DFT results

formula & case & functional & remark & result \\
\hline
thermal ALD of CoAl on Al/Co-terminated CoAl(110) from Co(iPr-dad)2, then Al(C2H5)3 & doses: 10 Pa for 2 s then 100 Pa for 10 s, with 5 s purges, iPr-dad: 1,4-diisopropyl-1,4-diazabutadiene & a mean-field microkinetic model on r²SCAN+rVV10//rev-vdW-DF2 (worse than guessing on published processes) & this model missed its lab check; the model has no sink for the precursor's carbon, so any that stays limits growth; the slab's lower magnetic state isn't used; the cycles deposit an excess of the co-reactant's metal, with solid C favoured; the co-reactant alone keeps depositing its own metal & net growth per cycle (GPC) of Al at 400 °C 3.4 atoms/nm²; net growth per cycle (GPC) of Co at 400 °C 0.00 atoms/nm² \\
three-step thermal ALD of NiAl with Ni(PF3)4, Al(CH3)2Cl and H2 pulses, in that order, on NiAl(110) with mixed Al–Ni termination & doses: 10 Pa for 2 s then 100 Pa for 10 s then 100 Pa for 10 s, with 5 s purges & a mean-field microkinetic model on rev-vdW-DF2 (worse than guessing on published processes) & this model missed its lab check; saturation is unsure, as dense layers rebuild the surface; no growth of NiAl, with solid C favoured; that may be false, as this functional puts deposition too far uphill; not yet steady & net growth per cycle (GPC) of Al at 100 °C 0.013 atoms/nm²; net growth per cycle (GPC) of Ni at 100 °C 0.00 atoms/nm²; net growth per cycle (GPC) of Al at 200 °C 0.00 atoms/nm²; net growth per cycle (GPC) of Ni at 200 °C 0.00 atoms/nm² \\